Calculated properties

DFT (PBEsol) predicts that InAlS$_{3}$ (space group P6$_{3}$/mmc) (-1% biaxial strain in the (10-10) plane) (remark: doubtful) has a hole effective mass (harmonic mean over directions) of 0.685 m_e.

DFT (PBEsol) gives Ca$_{3}$Ga$_{3}$Si$_{2}$SbO$_{14}$ (space group P321) (+3% biaxial strain in the (0001) plane) (remark: doubtful) a hole effective mass (harmonic mean over directions) of 3.179 m_e.

DFT (PBEsol) gives NaLiGeTeO$_{6}$ (space group R3) (on the lattice of NaLiTiTeO6) (remark: doubtful) a hole effective mass (harmonic mean over directions) of 4.440 m_e.

r2SCAN meta-GGA gives K$_{2}$Sn$_{4}$SeS$_{7}$ (space group P1) (+3% biaxial strain in the (010) plane, other dimensions held) (remark: doubtful) a hole effective mass (harmonic mean over directions) of 2.804 m_e.

r2SCAN meta-GGA gives ilmenite-type zinc metagermanate (+3% shear strain between [1-100] and [0001]) (remark: doubtful) a hole effective mass (harmonic mean over directions) of 2.322 m_e.

rev-vdW-DF2 predicts that BiSe$_{2}$ (bismuth diselenide) (space group C2/m) has a hole effective mass (harmonic mean over directions) of 0.219 m_e.

DFT-LDA gives PbAu2GeO4 (space group I222) a hole effective mass (harmonic mean over directions) of 0.607 m_e.

DFT-LDA gives C8H6I4 (space group P-1) (at 6 GPa) a hole effective mass (harmonic mean over directions) of 0.761 m_e.

rev-vdW-DF2 gives C4Cl3CoO4Ge (space group R3) (at 1 GPa) (remark: doubtful) a hole effective mass (harmonic mean over directions) of 6.853 m_e.

WC gives LaNbO$_{4}$ (lanthanum niobate) (space group I4$_{1}$/amd) (on the lattice of LuNbO4) (remark: doubtful) a hole effective mass (harmonic mean over directions) of 1.397 m_e.

MVS predicts that ZrSn3SSe7 (space group P3m1) has a hole effective mass (harmonic mean over directions) of 0.337 m_e.

DFT (PBEsol) gives Sr$_{3}$Al$_{3}$Ge$_{2}$NbO$_{14}$ (space group P321) (remark: doubtful) a hole effective mass (harmonic mean over directions) of 2.931 m_e.

rev-vdW-DF2 predicts that P8Se11O (space group P1) (remark: doubtful) has a hole effective mass (harmonic mean over directions) of 0.923 m_e.

r2SCAN meta-GGA predicts that MgS (magnesium sulphide) (space group P6$_{3}$mc) has a hole effective mass (harmonic mean over directions) of 0.795 m_e.

TASK gives SeOF$_{2}$ (selenium oxydifluoride) (space group Pca2$_{1}$) (remark: doubtful) a hole effective mass (harmonic mean over directions) of 1.966 m_e.

r2SCAN meta-GGA gives Na$_{2}$AlH$_{5}$ (space group P4/mmm) a hole effective mass (harmonic mean over directions) of 0.947 m_e.